DFT results

4H-silicon carbide in P6₃mc, Al–Al complex (Al_Si–Al_Si), hh configuration (hexagonal Si site + hexagonal Si site), total magnetic moment 1 μB for q = -1 and 0 μB for q = -2 / r2SCAN (remark: the pair isn't bound at some charges; such values missed their lab check) / luminescence band width at 0 K for capture of an electron by the defect with charge -1 0.35 eV / emission linewidth at 0 K for hole capture by the -2 charge state 0.27 eV
monoclinic HfO2 in P21/c, vacancy of O next to a vacancy of O, on the O site with 4 Hf neighbours at a mean 2.20 Å and the O site with 3 Hf neighbours at a mean 2.08 Å, net spin 0 μB at charge +2 and 1 μB at charge +1, in a metastable form at charge +2 / r2SCAN (remark: the pair isn't bound at some charges; such values missed their lab check) / luminescence band width at 0 K for capture of an electron by the defect with charge +2 0.43 eV
AlN (aluminum nitride), Zn–vacancy complex (Zn_Al–V_Al), overall spin moment 3 μB when the defect charge is -1, 2 μB when it is -2 / HISS (remark: the spin is unsure; the pair isn't bound at some charges; such values missed their lab check) / luminescence band width at 0 K for capture of an electron by the defect with charge -1 0.57 eV